First-principles data

Q: What does r2SCAN with semicore states give for an O atom (bonded to 3 In and 1 Zn at 1.91 to 2.33 Å) in amorphous In-Ga-Zn oxide (In:Ga:Zn = 3:2:1) (defect-free, quenched sample 2) (remark: such values missed their lab check; a learned potential made the glass)?
A: The ¹⁷O quadrupole coupling constant (C_Q) is -1.93 MHz.

Task: estimate the optB88-vdW//rev-vdW-DF2 result for the loss of one H atom from adsorbed SiHBr to the Mo(321) surface, leaving SiBr* and H* (remark: the same calculation in rev-vdW-DF2 missed its lab check; the path may rise further; only an estimate, as no saddle converged; the top lies below the separated reactants or products).
Answer: activation energy from the adsorbed reactant 0.09 eV

Task: estimate the RPBE//rev-vdW-DF2 result for B1 niobium(IV) carbide (remark: not checked against measurements).
Answer: formation enthalpy at 298 K including harmonic vibrational contributions -0.555 eV/atom

Q: What does PBEsol + Landauer transport give for the Σ51 (117)[1-10] symmetric tilt grain boundary in CsCl-type RuAl (remark: the same calculation in r2SCAN missed its lab check on pure metals' clean boundaries; its magnetic state is unsure)?
A: The specific resistance (resistance × area) is 0.593 fΩ m², the mean electron reflection probability is 43.4 % and the conductance per area from the Landauer formula is 0.7313 ×10¹⁵ S/m².

Task: estimate the DFT (r2SCAN) result for W migration by the vacancy mechanism in HfN (Fm-3m) (on Hf's site, paired with a vacancy of Hf) (remark: not checked against measurements; activation energies built on it missed their lab check).
Answer: migration energy for three-dimensional diffusion 4.24 eV and highest transition-state energy among the impurity hops, referenced to the ground-state impurity–vacancy complex 4.24 eV

Task: estimate the r2SCAN-D4//ωB97X-D3(BJ) result for the gas-phase dissociative electron attachment e⁻ + Hf(NMe2)2(OMe) → Hf(NMe2)2⁻ + OCH3 (remark: not checked against measurements).
Answer: thermochemical reaction threshold ΔE(0 K) 4.90 eV

Task: estimate the PBEsol + Landauer transport result for the (31-44) twin boundary in hcp Hf (remark: the same calculation in r2SCAN missed its lab check).
Answer: specific resistance (resistance × area) 2.27 fΩ m², mean electron reflection probability 55.1 % and conductance per area from the Landauer formula 0.2423 ×10¹⁵ S/m²

Q: What does r2SCAN+rVV10 give for w-AlN:Gd with Gd at 33.3% of cation sites ((0001) film, equibiaxial strain +1%, one SQS realization (Al32Gd16N48), single polarization domain) (remark: not checked against measurements)?
A: The stiffness coefficient C11 is 239 GPa, the stiffness coefficient C12 is 122 GPa, the stiffness coefficient C13 is 114 GPa, the stiffness coefficient C33 is 229 GPa and the stiffness coefficient C44 is 74 GPa.

Q: What does r2SCAN+rVV10 give for the reaction Mo(CO)6 → Mo(CO)6* (between the inhibitors) at a full inhibitor layer of isopropanol (bound by iPrOH → C3H7O* + ½ H2; 4.0 per nm²) on bare tungsten(110) (1.48 nm² surface unit cell) (remark: not checked against measurements; the inhibitors move aside, over an unknown barrier)?
A: The ΔE_rxn (separated reactants → adsorbed products) is -3.10 eV.

Q: What does DFT (r2SCAN) give for the complex formed by an interstitial H atom and substitutional B (H_i–B_Ge) in α-germanium (at the measured lattice, charge 0, C3v symmetry, local vibrational mode: the 3rd highest of 4) (remark: less sure, as it changed much in a smaller cell)?
A: The harmonic frequency shift on replacing the defect's hydrogen with deuterium is -7.5 cm^-1, the harmonic H/D frequency ratio with the defect's H replaced by D is 1.015 and the ¹¹B→¹⁰B isotope shift of the harmonic frequency for the defect's B atom is 22.4 cm^-1.

Q: What does PBEsol ΔSCF on r2SCAN+rVV10 geometries give for a surface O atom (bonded to 3 Al, and to Hf of the adsorbate; 0.2 Å below the adsorbate-free surface's top heavy atom; one of 2 alike) beside the adsorbed product of the step HfCl4 → HfCl3* + Cl* on clean α-Al2O3(0001) surface (adsorption density 0.73 nm⁻²) (remark: its lab check passed, but had no case like this; the product may have lower forms)?
A: The binding energy E_b of the oxygen 1s level with respect to the vacuum level of the surface without adsorbates (calibrated to one measured line) is 536.23 eV and the O 1s CLS relative to the substrate component is 0.77 eV.

Task: estimate the transition-state theory on r2SCAN-D4//PBE0-D3(BJ) result for the gas-phase reaction Ge(tBu)4 → GeH(tBu)3 + Me2C=CH2 (remark: not checked against measurements).
Answer: log10 of the HPL rate constant k∞ in s⁻¹ at 200 °C -25.2, log10 of the HPL rate constant k∞ in s⁻¹ at 300 °C -18.2 and log10 of the HPL rate constant k∞ in s⁻¹ at 400 °C -13.3

Task: estimate the rev-vdW-DF2//r2SCAN+rVV10 result for the reaction N (adatom) + Si (top layer) → N (top layer) + Si (adatom) (an adatom's exchange into the top layer) on clean Si(001)-2×1, strained by +3.0% in its plane (2.51 nm² cell) (remark: not checked against measurements; a bare dimer is flat rather than buckled in some state; on this stretched face a flat dimer may be lower).
Answer: Δ_rE 0.64 eV

Task: estimate the r2SCAN+rVV10 result for a vacuum-separated Hf0.5Zr0.5O2 (011) slab containing 8 cation layers and constructed from the monoclinic structure (space group P21/c) (alternating Hf/Zr planes, under -3% in-plane biaxial strain, no adsorbates) (remark: not checked against measurements; the k-mesh can miss a band edge).
Answer: E_vac − E_CBM(bulk) at the surface with the higher vacuum level 3.08 eV and depth of the bulk conduction band minimum below vacuum on the lower-vacuum-level side 2.99 eV

Q: What does HSE06 ΔSCF on r2SCAN+rVV10 geometries give for a C atom (bonded to H and 2 C; C-C 1.35 to 1.50 Å) of gaseous 1-isopropylcyclopentadiene (iPrCpH) (isolated molecule)?
A: The E_B(C 1s) (E_vac = 0, calibrated to one experimental line) is 289.70 eV and the ΔE_B(C 1s) relative to C bound to 4 H in CH4(g) is -1.14 eV.

Task: estimate the r2SCAN ΔSCF result for an O atom (neighbours Zn at 2.01 Å (which has 4 O), In at 2.13 Å (5 O), In at 2.15 Å (5 O), Zn at 2.16 Å (4 O); 2.31 Å from the defect) at an O vacancy (charge +2; the missing O was bonded to 2 In, 1 Ga and 1 Zn; nearest metals In at 2.3 Å, In at 2.3 Å, Zn at 2.5 Å, Ga at 2.9 Å and In at 3.3 Å) in In-Ga-Zn oxide (amorphous, 5:1:3 metal atomic ratio) (remark: not checked against measurements; a learned potential made the glass; the structure isn't a minimum in HSE06; includes a lasting rearrangement of the glass; without the cell's charged background, about 0.2 eV higher per unit of positive charge).
Answer: O 1s chemical shift in binding energy, referenced to the average of all O sites in the defect-free film 0.10 eV

Task: estimate the r2SCAN with half a core hole result for an O atom (neighbours Ga at 1.87 Å (which has 4 O), Ga at 1.96 Å (5 O), Ga at 2.02 Å (6 O), In at 2.21 Å (6 O)) in amorphous InGaZnO4 (pristine, quenched model 4, 1 eV broadening, energies calibrated against the measured ZnO peak) (remark: such values missed their lab check; a learned potential made the glass).
Answer: O K-edge onset energy (σ = 0.25 Mb) 532.73 eV, intensity-weighted mean energy of the O K-edge absorption (528–548 eV) 539.61 eV, O K-edge XANES peak energy (peak 1 of 3) 535.8 eV, E_peak (O K-edge XAS, 2nd of 3 peaks) 541.3 eV and O K-edge XANES peak position (peak 3 of 3) 546.1 eV

Q: What does r2SCAN+rVV10 give for the reaction GeH3SiH3(g) → GeH3* + SiH3* (dissociative adsorption) at two neighbouring rebonded atoms at a step's foot (bare Si and bare Si) on otherwise H-covered Si(001)-(2×1) with SB steps (rebonded) (surface cell area 4.73 nm²)?
A: The ZPE(TS) − ZPE(adsorbed state) is -0.03 eV, the zero-point vibrational contribution to the energy of the activated complex, relative to the separated reactants is -0.03 eV and the change in zero-point energy on adsorption, before reaction is 0.00 eV.

Task: estimate the r2SCAN ΔSCF result for a N atom occupying an O lattice site (N_O) in α-stannous oxide (P4/nmm) (charge -1, atom: Sn with 1 N at 2.17 Å and 3 O at 2.27 to 2.28 Å, 2.2 Å from the defect) (remark: such values missed their lab check, which had only other elements).
Answer: change in tin 3d binding energy from its perfect-crystal value -0.52 eV, initial-state component of the tin 3d XPS chemical shift, referenced to the defect-free host -0.42 eV and screening contribution to the Sn 3d binding-energy shift with respect to the pristine crystal -0.10 eV

Q: What does RPBE + transition-state theory with r2SCAN vibrations give for a Ru self-interstitial (Ru_i) in orthorhombic Ru2Si (ruthenium silicide) (Pnma) (remark: the same calculation in r2SCAN missed its lab check on diffusion in compounds; its lowest form is Ru on Si's site plus Si interstitial)?
A: The log10(D_defect,c / cm² s⁻¹) at 300 °C is -10.4.

Task: estimate the scalar-relativistic MP2 result for the rhodium–barium neutral-atom pair in isolation (lowest electronic state found, relative to the separated-atom limit) (remark: not checked against measurements).
Answer: V(r = 0.6 Å) 1925.3 eV, V(r = 0.8 Å) 683.4 eV, V(r = 0.9 Å) 431.2 eV, V(r = 1 Å) 267.9 eV, V(r = 1.1 Å) 165.5 eV and V(r = 1.2 Å) 101.6 eV

Task: estimate the RPBE on rescaled rev-vdW-DF2 geometries result for Si/Ti-terminated TiSi(210) with one Si atom 3.4 Å below the surface replaced by B (axes b < c < a) (remark: the same calculation in rev-vdW-DF2 missed its lab check on pure metals).
Answer: substitution energy of B for Si (B referenced to gas-phase BH3 minus 3/2 H2, Si to solid Si) -0.41 eV and segregation energy relative to the equivalent site 5.0 Å below the surface (negative if this site is favored) -0.10 eV

Task: estimate the HSE06 + Boltzmann transport with a constant mean free path result for Td-niobium iridium tetratelluride (Pmn2_1) (crystal structure from r²SCAN, cell edges a, b, c in order of increasing length) (remark: not checked against measurements; without dispersion, so weakly bound layers or chains may lie too far apart; its Fermi surface is small, so slight doping could change this greatly; this method found a gap on its coarse mesh, which may be false).
Answer: transverse orbital magnetoresistance Δρ/ρ at Bλ = 100 T nm (averaged over three axes) 7.7 %, transverse orbital magnetoresistance Δρ/ρ at Bλ = 1000 T nm (averaged over three axes) 180 %, longitudinal orbital MR (three-axis average, field × mean free path = 100 T nm) 3.2 % and longitudinal orbital MR (three-axis average, field × mean free path = 1000 T nm) 16 %

Task: estimate the r2SCAN on r2SCAN+rVV10 geometries result for one He atom in a-HfSiO4 (remark: not checked against measurements; a learned potential made the glass).
Answer: energy of solution at the energetically preferred site (w.r.t. the free gas, negative means bound, median of 5 model cells) -0.01 eV